First-principles data

RhSbAs (P2₁3, cubic)
functional: DFT-PBE
magnetic moment: 0.00 μB/atom

Ba₃Ni₄C₁₆ (Fmmm, orthorhombic)
functional: r2SCAN+rVV10
remark: the magnetic order is undecided
magnetic moment: 0.08 μB/atom